Task: estimate the r²SCAN+rVV10 result for a bilayer of MoSiGeN4 (N-Si-N-Mo-N-Ge-N from the bottom) on MoSi2N4 in AbBcBbA AcCbCcA stacking (sites lettered from the bottom, anions in capitals, strained to a common lattice) (remark: not checked against measurements).
Answer: energy relative to the AbBcBbA BaAcAaB stacking 85.65 meV per unit cell, interlayer spacing d (between the facing atomic planes) 3.483 Å and electrostatic potential jump from the vacuum below to the vacuum above -580.6 mV

Q: What does RPBE ΔSCF on r²SCAN+rVV10 geometries give for a C atom (bonded to H and 2 C, and to Ru of the surface; one of 2 alike) of intact adsorbed RuCp2 on clean RuAl(110) slab (surface coverage 1.00 nm⁻²) (remark: its lab check passed, but had no case like this; partly dissociated, with a bond stretched by over 18%; at best metastable, as a reacted form is lower)?
A: The C 1s binding energy (referenced to the Fermi level, calibrated to one measured line) is 283.93 eV.

Q: What does PBEsol give for substitutional Hf on the Al site (Hf$_{\mathrm{Al}}$) in sapphire (Al$_{2}$O$_{3}$) (charge state -1)?
A: The Hf–O interatomic distance (3 closest O neighbours) is 2.01 Å, the spring constant along the Hf–O axis for each of the 3 nearest O atoms is 13.2 eV/Å², the hafnium–oxygen separation for the 4th to 6th closest neighbouring oxygen atoms is 2.21 Å and the bond-stretching force constant k between Hf and its 4th through 6th closest O atoms is 4.3 eV/Å².

Q: What does r2SCAN give for Cl interstitial migration in NbN [P$\bar{6}$m2] (stable site: Cl on an N site with the N kicked out, topmost saddle for [001] hopping, Cl surrounded by 3 N and 6 Nb) (remark: rough, from a coarse k-mesh)?
A: The Ω$_{rel}$ is 19.9 Å³.

Task: estimate the HSE06 result for Si on C's site next to interstitial H in 4H-SiC [P63mc] (on the quasi-cubic site of C, net spin 0 μB at charge +1 and 1 μB at charge 0, in a metastable form at charge 0) (remark: one charge is never the lowest (negative U); such values missed their lab check).
Answer: PL FWHM (0 K, hole capture, initial charge 0) 0.58 eV

Q: What does binary-encounter-Bethe (BEB) theory on G0W0 levels//ωB97X-D3(BJ) give for gaseous LaCl2(NHtBu) (name: (tert-butylamido)dichlorolanthanum) (remark: not checked against measurements)?
A: The electron-impact total ionization cross section (TICS) at 70 eV is 27.0 Å², the electron-impact total ionization cross section (TICS) at 100 eV is 25.9 Å², the electron-impact total ionization cross section (TICS) at 200 eV is 20.1 Å², the electron-impact total ionization cross section (TICS) at 500 eV is 11.6 Å² and the electron-impact total ionization cross section (TICS) at 1000 eV is 6.97 Å².

Q: What does RPBE give for Zn on Fe's site in bcc Fe [Im-3m] (remark: this method missed its lab check)?
A: The hydrostatic strain-induced shift in formation energy at ΔV/V = -1.5% is 69 meV, the hydrostatic strain-induced shift in formation energy at ΔV/V = +1.5% is -70 meV, the change in defect formation energy at -2% biaxial strain in the (110) plane is 110 meV, the change in defect formation energy at +2% biaxial strain in the (110) plane is -98 meV, the change in defect formation energy at -1% strain under uniaxial stress along [100] is 12 meV and the change in defect formation energy at +1% strain under uniaxial stress along [100] is -16 meV.

Q: What does ωB97X-D3(BJ) give for the protolytic cleavage of a ligand from RuF₅ by (CH₃)₂NNH₂ yielding Ru(CH₃N(CH₃)NH)F₄ and HF in the gas phase?
A: The entropy of activation at 298 K with respect to the free reactants (doublet channel, 1 bar standard state) is -205.3 J/(mol K) and the ΔE$_{ZPE}$ (doublet TS minus separated reactants) is 0.9 kJ/mol.